Computed values

reaction CH3C(CH2)CH2* + O* → tmm* + OH* on Mo(111), tmm: trimethylenemethane by rev-vdW-DF2 => carbon-hydrogen distance in the activated complex (bond being broken) 1.46 Å, H–O distance in the transition state, forming bond 1.27 Å, magnitude of the imaginary vibrational wavenumber at the saddle point, slab kept rigid 1471 cm⁻¹, q_Bader(ads) at the TS -1.67 e, ZPE correction to Ea,fwd -0.13 eV
loss of one H atom from adsorbed CH₃NCH to the Rh(111) surface, leaving CH₃NC* and H* by rev-vdW-DF2 => carbon-hydrogen distance in the activated complex (bond being broken) 1.42 Å, magnitude of the imaginary vibrational wavenumber at the saddle point, slab kept rigid 598 cm⁻¹, q_Bader(ads) at the TS -0.30 e, ZPE correction to Ea,fwd -0.16 eV
C₂H₄* → CH₂CH* + H* on the Si/Ti-terminated C54-TiSi₂(131) surface (lattice parameters a < b < c) by rev-vdW-DF2 (remark: the barrier may be too low, as DFT didn't follow the whole path) => carbon-hydrogen distance in the activated complex (bond being broken) 1.52 Å, magnitude of the imaginary vibrational wavenumber at the saddle point, slab kept rigid 623 cm⁻¹, q_Bader(ads) at the TS -1.23 e, ZPE correction to Ea,fwd -0.15 eV
reaction Ru(PhEt)(chd)* + O* → Ru(cyclo[CH2CHCHCHCHCH])(PhEt)* + OH* on Ru(10-15), PhEt: ethylbenzene, chd: 1,3-cyclohexadiene by rev-vdW-DF2 (remark: the barrier may be far too high, as the path may not begin at the reactant's lowest pose) => carbon-hydrogen distance in the activated complex (bond being broken) 1.53 Å, H–O distance in the transition state, forming bond 1.33 Å, magnitude of the imaginary vibrational wavenumber at the saddle point, slab kept rigid 1395 cm⁻¹, q_Bader(ads) at the TS -1.29 e, ZPE correction to Ea,fwd -0.17 eV
loss of one H atom from adsorbed CH₃CHC(O)CHCHCHCH to the Ir(111) surface, leaving CH₃CHC(O)CHCHCHC* and H* by rev-vdW-DF2 => carbon-hydrogen distance in the activated complex (bond being broken) 1.54 Å, magnitude of the imaginary vibrational wavenumber at the saddle point, slab kept rigid 829 cm⁻¹, q_Bader(ads) at the TS -0.79 e, ZPE correction to Ea,fwd -0.15 eV
surface reaction CH₃CHCH_ads → CH₂CHCH_ads + H_ads on NiAl(110), Al/Ni termination by rev-vdW-DF2 => carbon-hydrogen distance in the activated complex (bond being broken) 1.62 Å, magnitude of the imaginary vibrational wavenumber at the saddle point, slab kept rigid 876 cm⁻¹, q_Bader(ads) at the TS -1.22 e, ZPE correction to Ea,fwd -0.14 eV
the reaction CHCHCH2O* → CCHCH2O* + H* on Co(0001) by rev-vdW-DF2 => carbon-hydrogen distance in the activated complex (bond being broken) 1.58 Å, magnitude of the imaginary vibrational wavenumber at the saddle point, slab kept rigid 742 cm⁻¹, q_Bader(ads) at the TS -1.08 e, ZPE correction to Ea,fwd -0.11 eV
loss of one H atom from adsorbed CH₃CH(CH₃)OH to the Cu(111) surface, leaving CH₃CH(CH₂)OH* and H* by rev-vdW-DF2 => carbon-hydrogen distance in the activated complex (bond being broken) 1.72 Å, magnitude of the imaginary vibrational wavenumber at the saddle point, slab kept rigid 884 cm⁻¹, q_Bader(ads) at the TS -0.22 e, ZPE correction to Ea,fwd -0.17 eV
reaction W((CH3)3CN)2(N(CH3)2)2* → W((CH3)3CN)2(CH3NCH2)(N(CH3)2)* + H* on W(110) by rev-vdW-DF2 => carbon-hydrogen distance in the activated complex (bond being broken) 1.54 Å, magnitude of the imaginary vibrational wavenumber at the saddle point, slab kept rigid 910 cm⁻¹, q_Bader(ads) at the TS -1.76 e, ZPE correction to Ea,fwd -0.13 eV